DFT results

At the BEEF-vdW level, LaAg4In8 [C2/m] (remark: doubtful: it includes the strain energy of another functional's geometry) shows a formation enthalpy of -0.1 eV per atom.
At the TM level, orthorhombic digallium pentatelluride [Cmc2₁] (remark: doubtful: it includes the strain energy of another functional's geometry) shows a formation enthalpy of -0.2 eV per atom.
According to DFT-r2SCAN, orthorhombic MgSc₅Ni₆ [Immm] has a formation enthalpy of -0.4 eV per atom.
At the GAM level, tetragonal Hf₄Cu₃AgGe₈ [I4̄2m] (remark: doubtful: it includes the strain energy of another functional's geometry) shows a formation enthalpy of -0.3 eV per atom.
At the rVV10 level, an isolated sheet of monoclinic ZrBrCl [P2₁/m] (1 layer thick) shows a formation enthalpy of -1.6 eV per atom.
According to BEEF-vdW, orthorhombic In₄Au₈Bi₃Sb [Fmm2] has a formation enthalpy of -0.1 eV per atom.
At the r2SCAN+rVV10+SOC level, tetragonal La₃ZnIn₂ [P4/mmm] (remark: doubtful: it includes the strain energy of another functional's geometry) shows a formation enthalpy of -0.5 eV per atom.
According to DFT-HSE06, orthorhombic Ta₃TiSi₄ [Cmc2₁] has a formation enthalpy of -0.6 eV per atom.
At the SevenNet-0 (machine-learned potential) level, orthorhombic FePt₃Ni₄ [Immm] shows a formation enthalpy of -0.1 eV per atom.
At the DFT-PBEsol level, orthorhombic Tl₂LiAgBr₂Cl₂ [Pmm2] shows a formation enthalpy of -1.0 eV per atom.
According to r2SCAN+rVV10, YNi4Sb2 [P42/mnm] has a formation enthalpy of -0.4 eV per atom.
According to MACE-MPA-0 (machine-learned potential), tetragonal Li₂TlI₂Cl [I4̄2m] has a formation enthalpy of -1.3 eV per atom.
Measurements on ZrTiO4 (Pbcn) find a formation enthalpy of -2024.1 kJ/mol (298 K). At the DFT-HSE06 level, tetragonal ordered Zr₀.₅Ti₀.₅O₂ [P4̄2₁m] (remark: doubtful: it includes the strain energy of another functional's geometry) shows a formation enthalpy of -3.4 eV per atom.
According to AM05, monoclinic Hf₄NbMoC₄N₂ [C2] (remark: doubtful: it includes the strain energy of another functional's geometry) has a formation enthalpy of -1.0 eV per atom.
At the DFT (LDA) level, Sn2TiTe3Se3 [P1] (remark: doubtful: it includes the strain energy of another functional's geometry) shows a formation enthalpy of -0.4 eV per atom.
According to DFT-r2SCAN, Ga6P5As [C2] has a formation enthalpy of -0.5 eV per atom.
According to DFT-HSE06, orthorhombic WCoPt [Imm2] (remark: doubtful: it includes the strain energy of another functional's geometry) has a formation enthalpy of 0.1 eV per atom.
According to DFT-r2SCAN, orthorhombic BaIr₂In₅ [Immm] has a formation enthalpy of -0.4 eV per atom.
According to BEEF-vdW, orthorhombic BaScCuSe₃ [Cmcm] (remark: doubtful: it includes the strain energy of another functional's geometry) has a formation enthalpy of -1.5 eV per atom.
At the DFT-HSE06 level, tetragonal Rh₈Al [I4/mmm] (remark: doubtful: it includes the strain energy of another functional's geometry) shows a formation enthalpy of -0.2 eV per atom.
According to r2SCAN+D3(BJ)-ATM+SOC, orthorhombic Cd₂HgTe₃ [Imm2] (remark: doubtful: it includes the strain energy of another functional's geometry) has a formation enthalpy of -0.4 eV per atom.
According to SevenNet-l3i5 (machine-learned potential), tetragonal MgTiIrPt [I4̄m2] has a formation enthalpy of -0.8 eV per atom.
According to DFT-HSE06, tetragonal Hf₂Ta₄NbC₇ [I4mm] has a formation enthalpy of -0.8 eV per atom.
According to BLYP+D3, monoclinic ordered In₀.₆Al₀.₂Ga₀.₂Sb₀.₂As₀.₈ [Cm] (remark: doubtful: it includes the strain energy of another functional's geometry) has a formation enthalpy of -0.4 eV per atom.
According to DFT-r2SCAN, orthorhombic W₄Ru₃Ir [Fmm2] has a formation enthalpy of 0.0 eV per atom.
According to DFT-r2SCAN, tetragonal IrCoNi₂Al₄ [I4mm] has a formation enthalpy of -0.7 eV per atom.
According to SevenNet-0 (machine-learned potential), MgHgZnTe3 [Cm] has a formation enthalpy of -0.5 eV per atom.
At the AM05 level, orthorhombic Zr₂Cu₃Ga [Fmmm] (remark: doubtful: it includes the strain energy of another functional's geometry) shows a formation enthalpy of -0.3 eV per atom.
At the GAM level, tetragonal ordered TiTa₁.₅Nb₀.₅Mn₃ [I4mm] (remark: doubtful: it includes the strain energy of another functional's geometry) shows a formation enthalpy of 0.0 eV per atom.
According to r2SCAN+SOC, trigonal Zr₃TaW₈ [P3m1] (remark: doubtful: it includes the strain energy of another functional's geometry) has a formation enthalpy of -0.1 eV per atom.
According to PET-OMat-S (machine-learned potential), cubic MgCu₂In [Fm3̄m] has a formation enthalpy of -0.1 eV per atom.
At the DFT-r2SCAN level, monoclinic RbO₂F₂ [C2/m] (remark: doubtful: it includes the strain energy of another functional's geometry) shows a formation enthalpy of -1.0 eV per atom.